DFT (r2SCAN) gives a Mn substitutional on Co in TaCoNiSi$_3$ [R3m] (sublattice concentration 1/4) a lattice parameter a of 3.850 angstrom, a lattice parameter c of 19.63 angstrom, an average distance from the dopant site to its 8 nearest neighbors of 2.371 angstrom and a relative variation of the volume per atom of 0.856 %.
hybrid DFT (HSE06) predicts that a neutral P vacancy (next to 3 Cu) in Ca2AuCuP2 [P-6m2] (24-atom cell, from the pure elements) (remark: doubtful: it includes the strain energy of another functional's geometry) has a formation enthalpy of 4.0 eV.
PET-MAD-S 1.6 (machine-learned potential) predicts that BeZnSn$_2$As$_4$ [I$\bar{4}$] (remark: without LO-TO splitting) has a highest Γ-point phonon frequency of 498 cm⁻¹.
PET-OMat-S (machine-learned potential) predicts that CrCoNiPt [Pmmm] has a θ$_D$ from the mean sound velocity of 426.2 K.
DFT-PBEsol predicts that a Mg substitutional on Cr in cubic chromium mononitride (sublattice concentration 1/16) (remark: not the ground state; doubtful: the k-mesh, or the interpolation on it, may be too coarse) has a relative variation of the volume per atom of 0.360 %.
BLYP predicts that Lu substituting for Ir in IrO2 [P42/mnm] (1 in 8) has an average DOS within approximately ±0.4 eV of the Fermi level of 0.543 states/eV per atom.
DFT-PBEsol predicts that a Cr substitutional on Ge in Zr$_5$Ge$_3$ [P6$_3$/mcm] (16.7% Cr doping) has an average DOS within approximately ±0.4 eV of the Fermi level of 0.774 states/eV per atom.
optB88-vdW gives a Co substitutional on Ni in IrNi$_2$Sb$_6$ [P$\bar{3}$1m] (sublattice concentration 1/6) an average DOS within approximately ±0.4 eV of the Fermi level of 0.406 states/eV per atom.
DFT (r2SCAN) predicts that a sheet of W3S4Te2 [Cm] (1 layer) (remark: doubtful) has an ionization potential of 4.8 eV.
rVV10 gives V substituting for Pt (next to 6 Se) in PtSeTe [C2/m] (1 in 12) a substitutional energy of -0.4 eV.
hybrid DFT (HSE06) gives La2Ir2Au [P2/m] a V/N of 24 Å^3/atom.
hybrid DFT (HSE06) gives an YbCuAs$_2$(100) slab [P4/nmm] (9.7 Å thin film) (remark: doubtful: it includes the strain energy of another functional's geometry) a surface energy γ of 1.0 J/m².